First-principles data

ordered AgAlSe1.5S0.5 (space group #5) was studied in DFT-r2SCAN, where its formation energy equals -0.8 eV atom⁻¹.
Within r2SCANh, Ag8ScAs7Se16 (space group #2) is found to have a formation energy of -0.2 eV atom⁻¹.
Within r2SCAN+rVV10, bixbyite Y2O3 is found to have a formation energy of -3.9 eV atom⁻¹. Measurements on it find a formation enthalpy of -455.4 kcal/mol (cubic, 298 K).
Bi24V2O41 (space group #16) was studied in DFT-r2SCAN, where its formation energy equals -1.4 eV atom⁻¹.
Fe2Co3Si (space group #65) was studied in DFT-r2SCAN, where its formation energy equals -0.3 eV atom⁻¹.
Within DFT-r2SCAN, Sc6Hf30N24H (space group P1) (no spin) is found to have a formation energy of -1.6 eV atom⁻¹.
B2 RuSi was studied in r2SCAN+rVV10, where its formation energy equals -0.7 eV atom⁻¹. As measured, RuSi (phase not stated) has a formation enthalpy of -67 kJ/mol (298 K).
Within r2SCAN+rVV10, Zr2Zn (space group #139) is found to have a formation energy of -0.2 eV atom⁻¹.
Within r2SCAN+U, VSbO5 (space group Pnma) is found to have a formation energy of -1.9 eV atom⁻¹.
L12 Ni3Ge (space group #221) was studied in DFT-r2SCAN, where its formation energy equals -0.2 eV atom⁻¹. Measurements on it find a formation enthalpy of -117 kJ/mol, or -0.303 eV/atom.
Within DFT-r2SCAN, Na2SiTeO6 (space group #146) is found to have a formation energy of -2.0 eV atom⁻¹.
Within DFT-HSE06, Pb4TiO10 (space group #2) is found to have a formation energy of -1.2 eV atom⁻¹.
Within DFT-r2SCAN, KZn11 (space group I41/amd) is found to have a formation energy of -0.1 eV atom⁻¹.
Within DFT-r2SCAN, Ba2Pt10H (space group Cmm2) is found to have a formation energy of -0.5 eV atom⁻¹.
NaCl-type LuTe was studied in r2SCAN+rVV10, where its formation energy equals -1.3 eV atom⁻¹.
Within DFT-PBEsol, AlGeO3 (space group #162) is found to have a formation energy of -2.3 eV atom⁻¹.
Ag2MgSiS4 (space group #121) was studied in r2SCAN+rVV10, where its formation energy equals -0.8 eV atom⁻¹.
BaTeS3 (space group #62) was studied in DFT-r2SCAN, where its formation energy equals -1.1 eV atom⁻¹.
Within DFT-r2SCAN, AlB2-type YB2 (space group #191) is found to have a formation energy of -0.6 eV atom⁻¹.
Ba2V3O9 (space group #4) was studied in DFT-HSE06, where its formation energy equals -2.8 eV atom⁻¹.
Mg3Cu3Ga8 (space group Immm) was studied in DFT-r2SCAN, where its formation energy equals -0.1 eV atom⁻¹.
Ca2Ge7O16 (space group #117) was studied in DFT-r2SCAN, where its formation energy equals -2.1 eV atom⁻¹.
Within DFT-r2SCAN, Cu6Sn5 (space group C2/c) is found to have a formation energy of 0.0 eV atom⁻¹. Experiment gives it a formation enthalpy of -77.4 kJ/mol (η', 298 K).
La2Pt2Bi (space group #127) was studied in DFT-r2SCAN, where its formation energy equals -1.2 eV atom⁻¹.
PtIn31Sb32 (space group #215) was studied in r2SCAN+rVV10, where its formation energy equals -0.2 eV atom⁻¹.
La4Pt3 (space group R-3c) was studied in DFT-r2SCAN, where its formation energy equals -1.1 eV atom⁻¹.
Within DFT-r2SCAN, TaNi6Al (space group #194) is found to have a formation energy of -0.4 eV atom⁻¹.
Within DFT-r2SCAN, LaMnRuGe2 (space group #119) is found to have a formation energy of -0.7 eV atom⁻¹.
cubic Laves phase TiCr2 was studied in DFT-PBEsol, where its formation energy equals -0.1 eV atom⁻¹.
Co3Pd5 (space group #123) was studied in DFT-r2SCAN, where its formation energy equals 0.0 eV atom⁻¹.
Within DFT-r2SCAN, Sc3ZnGa2 (space group P-3m1) is found to have a formation energy of -0.6 eV atom⁻¹.
Within DFT-r2SCAN, TiNiRh2 (space group P4/mmm) (no spin) is found to have a formation energy of -0.6 eV atom⁻¹.